| crystal | case | method | remark | result |
|---|---|---|---|---|
| non-crystalline InGaZnO4 formed by cooling at 3 kelvin per picosecond | Ga atom (bonded to 5 O; 3.44 Å from the defect) at an O vacancy (charge 0; the missing O was bonded to 1 In and 2 Ga; nearest metals Ga at 1.7 Å, In at 1.9 Å, Ga at 2.4 Å, In at 3.3 Å and Ga at 3.4 Å) | LAK on r²SCAN geometries | such values missed their lab check; a learned potential made the glass | NQCC C_Q for Ga-71 -9.4 MHz |
| amorphous ternary oxide containing indium and gallium in a mole ratio of 1 to 2 | Ga atom (bonded to 5 O; 3.52 Å from the defect) at interstitial H (charge -1; as H on metal; nearest metals Ga at 1.8 Å, In at 1.9 Å, In at 2.7 Å, Ga at 2.9 Å and Ga at 3.4 Å) | HSE06 on r²SCAN geometries | such values missed their lab check; a learned potential made the glass; usually not the lowest form at this charge | NQCC C_Q for Ga-71 24.4 MHz |
| amorphous indium gallium zinc oxide with an atomic ratio of In:Ga:Zn = 1:4:1 | Ga atom (bonded to 4 O; 3.37 Å from the defect) at an O vacancy holding one H (charge -1; as H on metal; the missing O was bonded to 3 Ga; nearest metals Ga at 1.5 Å, Ga at 1.6 Å, Ga at 2.1 Å, Ga at 2.7 Å and Ga at 3.4 Å) | LAK on r²SCAN geometries | such values missed their lab check; a learned potential made the glass; metals trap two of the electrons, and in HSE06 such forms are almost never as stable as charge +1 | NQCC C_Q for Ga-71 -17.7 MHz |
| amorphous indium gallium zinc oxide with an atomic ratio of In:Ga:Zn = 2:2:1 | Ga atom (bonded to 4 O; 3.04 Å from the defect) at interstitial H (charge -1; as H on metal; nearest metals Ga at 1.8 Å, In at 2.0 Å, In at 2.7 Å, In at 3.0 Å and Ga at 3.0 Å) | HSE06 on r²SCAN geometries | such values missed their lab check; a learned potential made the glass; usually not the lowest form at this charge; the sign means little, as η is near 1 | NQCC C_Q for Ga-71 -14.4 MHz |
| amorphous Ga-Zn oxide (Ga:Zn = 1:2) | Ga atom (bonded to 4 O; 3.72 Å from the defect) at an O vacancy (charge 0; the missing O was bonded to 2 Ga and 1 Zn; nearest metals Ga at 1.5 Å, Ga at 1.6 Å, Zn at 2.0 Å, Zn at 2.7 Å and Zn at 3.6 Å) | LAK on r²SCAN geometries | such values missed their lab check; a learned potential made the glass | NQCC C_Q for Ga-71 14.1 MHz |
| amorphous indium gallium zinc oxide with an atomic ratio of In:Ga:Zn = 4:2:3 | Ga atom (bonded to 4 O at 1.81 to 1.92 Å), quenched structure 5, no defects | r²SCAN with semicore states | such values missed their lab check; a learned potential made the glass | NQCC C_Q for Ga-71 -21.8 MHz |
| amorphous Ga2O3 | Ga atom (bonded to 5 O at 1.87 to 1.96 Å) (the higher in coupling of 2 such), defect-free, quenched sample 3 | r2SCAN | such values missed their lab check; a learned potential made the glass | NQCC C_Q for Ga-71 14.9 MHz; quadrupolar asymmetry 0.24 |
| amorphous In-Ga-Zn oxide (In:Ga:Zn = 2:1:1) | Ga atom (bonded to 4 O; 2.39 Å from the defect) at interstitial H (charge -1; as a hydroxyl; nearest metals Ga at 2.3 Å, Ga at 2.4 Å, Zn at 2.6 Å, Zn at 2.6 Å and Zn at 2.6 Å) | HSE06 on r²SCAN geometries | such values missed their lab check; a learned potential made the glass; it may ionize in a larger cell; metals trap two of the electrons, and in HSE06 such forms are almost never as stable as charge +1 | NQCC C_Q for Ga-71 27.9 MHz |
| amorphous ternary oxide containing gallium and zinc in a mole ratio of 1 to 5 | Ga atom (neighbours O at 1.78, 1.81 and 1.89 Å; H at 1.66 Å; nearest metal Zn at 2.82 Å; 1.66 Å from the defect) at an O vacancy holding two H (charge 0; as two H on metals; the missing O was bonded to 2 Ga and 1 Zn; nearest metals Ga at 1.7 Å, Zn at 1.9 Å, Ga at 2.9 Å, Zn at 3.4 Å and Zn at 3.6 Å) | LAK on r²SCAN geometries | such values missed their lab check; a learned potential made the glass; includes a lasting rearrangement of the glass | NQCC C_Q for Ga-71 -22.3 MHz; quadrupolar asymmetry 0.69 |
| amorphous indium gallium zinc oxide with an atomic ratio of In:Ga:Zn = 3:1:1 | Ga atom (bonded to 4 O at 1.80 to 1.90 Å), quenched structure 3, no defects | r2SCAN | such values missed their lab check; a learned potential made the glass | NQCC C_Q for Ga-71 -15.5 MHz; quadrupolar asymmetry 0.70 |
| amorphous indium gallium zinc oxide with an atomic ratio of In:Ga:Zn = 1:3:2 | Ga atom (neighbours O at 1.82, 1.82 and 1.83 Å; H at 1.69 Å; nearest metal Zn at 2.97 Å; 1.69 Å from the defect) at an O vacancy holding one H (charge +1; as H on metal; the missing O was bonded to 2 In, 1 Ga and 1 Zn; nearest metals Ga at 1.7 Å, In at 2.1 Å, In at 2.6 Å, Zn at 2.6 Å and Ga at 3.7 Å) | r2SCAN | such values missed their lab check; a learned potential made the glass | NQCC C_Q for Ga-71 17.8 MHz; quadrupolar asymmetry 0.29 |
| amorphous In-Ga-Zn oxide (In:Ga:Zn = 3:1:2) | Ga atom (bonded to 5 O; 2.41 Å from the defect) at interstitial H (charge +1; as a hydroxyl; nearest metals Zn at 2.3 Å, Ga at 2.4 Å, Zn at 2.7 Å, In at 2.8 Å and Ga at 2.9 Å) | HSE06 on r²SCAN geometries | such values missed their lab check; a learned potential made the glass | NQCC C_Q for Ga-71 -15.5 MHz |
| amorphous ternary oxide containing gallium and zinc in a mole ratio of 5 to 1 | Ga atom (bonded to 5 O at 1.86 to 2.00 Å), quenched structure 2, no defects | r2SCAN | such values missed their lab check; a learned potential made the glass | NQCC C_Q for Ga-71 6.0 MHz; quadrupolar asymmetry 0.86 |
| amorphous ternary oxide containing indium and gallium in a mole ratio of 1 to 5 | Ga atom (bonded to 4 O; 3.77 Å from the defect) at interstitial H (charge -1; as a hydroxyl; nearest metals Ga at 2.4 Å, Ga at 2.7 Å, In at 2.7 Å, Ga at 2.9 Å and Ga at 3.6 Å) | HSE06 on r²SCAN geometries | such values missed their lab check; a learned potential made the glass; metals trap two of the electrons, and in HSE06 such forms are almost never as stable as charge +1; includes a lasting rearrangement of the glass | NQCC C_Q for Ga-71 26.4 MHz |
| amorphous indium gallium zinc oxide with an atomic ratio of In:Ga:Zn = 1:3:6 | Ga atom (bonded to 4 O; 3.83 Å from the defect) at interstitial H (charge -1; as a hydroxyl; nearest metals Zn at 2.4 Å, Zn at 2.4 Å, In at 2.6 Å, Zn at 2.7 Å and Zn at 2.7 Å) | HSE06 on r²SCAN geometries | such values missed their lab check; a learned potential made the glass; metals trap two of the electrons, and in HSE06 such forms are almost never as stable as charge +1 | NQCC C_Q for Ga-71 18.9 MHz |
| amorphous indium gallium zinc oxide with an atomic ratio of In:Ga:Zn = 10:1:1 | Ga atom (bonded to 4 O; 3.82 Å from the defect) at an O vacancy holding two H (charge 0; as two H on metals; the missing O was bonded to 2 In, 1 Ga and 1 Zn; nearest metals Ga at 2.2 Å, Zn at 2.2 Å, In at 2.2 Å, In at 2.3 Å and In at 3.6 Å) | r2SCAN | such values missed their lab check; a learned potential made the glass; the sign means little, as η is near 1 | NQCC C_Q for Ga-71 15.9 MHz; quadrupolar asymmetry 0.91 |
| amorphous indium gallium zinc oxide with an atomic ratio of In:Ga:Zn = 2:3:1 | Ga atom (bonded to 4 O; 2.52 Å from the defect) at an O vacancy (charge +2; the missing O was bonded to 1 In and 2 Ga; nearest metals In at 2.1 Å, Ga at 2.3 Å, Ga at 2.5 Å, Ga at 2.6 Å and Ga at 3.5 Å) | r2SCAN | such values missed their lab check; a learned potential made the glass | NQCC C_Q for Ga-71 26.1 MHz; quadrupolar asymmetry 0.65 |
| amorphous indium gallium zinc oxide with an atomic ratio of In:Ga:Zn = 4:1:1 | Ga atom (bonded to 5 O at 1.90 to 2.07 Å), quenched structure 4, no defects | LAK on r²SCAN geometries | such values missed their lab check; a learned potential made the glass | NQCC C_Q for Ga-71 -11.6 MHz |
| amorphous In-Ga oxide (In:Ga = 2:1) | Ga atom (bonded to 4 O at 1.84 to 1.91 Å), defect-free, quenched sample 1 | HSE06 on r²SCAN geometries | such values missed their lab check; a learned potential made the glass | NQCC C_Q for Ga-71 19.0 MHz |
| amorphous indium gallium zinc oxide with an atomic ratio of In:Ga:Zn = 1:2:1 | Ga atom (neighbours O at 1.81, 1.84 and 1.85 Å; H at 1.74 Å; nearest metal In at 3.04 Å; 1.74 Å from the defect) at an O vacancy holding one H (charge +1; as H on metal; the missing O was bonded to 1 In and 2 Ga; nearest metals Ga at 1.9 Å, In at 2.0 Å, Ga at 2.9 Å, In at 3.1 Å and Zn at 3.3 Å) | r2SCAN | such values missed their lab check; a learned potential made the glass; includes a lasting rearrangement of the glass | NQCC C_Q for Ga-71 28.7 MHz; quadrupolar asymmetry 0.52 |
| amorphous ternary oxide containing gallium and zinc in a mole ratio of 2 to 1 | Ga atom (bonded to 4 O at 1.83 to 1.90 Å), quenched structure 2, no defects | r²SCAN with semicore states | such values missed their lab check; a learned potential made the glass | NQCC C_Q for Ga-71 -16.6 MHz |
| amorphous In-Ga-Zn oxide (In:Ga:Zn = 2:1:3) | Ga atom (with a share of the trapped electrons; neighbours O at 1.83, 1.89 and 1.95 Å; nearest metal In at 2.63 Å; 2.14 Å from the defect) at an O vacancy holding one H (charge -1; as H on metal; the missing O was bonded to 2 In, 1 Ga and 1 Zn; nearest metals In at 2.1 Å, Zn at 2.1 Å, Ga at 2.1 Å, In at 2.2 Å and Zn at 3.3 Å) | LAK on r²SCAN geometries | such values missed their lab check; a learned potential made the glass; metals trap two of the electrons, and in HSE06 such forms are almost never as stable as charge +1; includes a lasting rearrangement of the glass; the sign means little, as η is near 1 | NQCC C_Q for Ga-71 20.3 MHz; quadrupolar asymmetry 0.95 |
| amorphous ternary oxide containing indium and gallium in a mole ratio of 3 to 1 | Ga atom (with a share of the trapped electrons; neighbours O at 1.87, 1.87 and 1.90 Å; nearest metal Ga at 2.58 Å; 1.6 Å from the defect) at an O vacancy (charge 0; the missing O was bonded to 1 In and 2 Ga; nearest metals Ga at 1.6 Å, Ga at 1.9 Å, In at 2.0 Å, Ga at 3.2 Å and In at 3.2 Å) | LAK on r²SCAN geometries | such values missed their lab check; a learned potential made the glass | NQCC C_Q for Ga-71 -14.1 MHz; quadrupolar asymmetry 0.63 |
| amorphous ternary oxide containing gallium and zinc in a mole ratio of 1 to 1 | Ga atom (bonded to 5 O at 1.90 to 2.03 Å), quenched structure 1, no defects | HSE06 on r²SCAN geometries | such values missed their lab check; a learned potential made the glass | NQCC C_Q for Ga-71 7.2 MHz |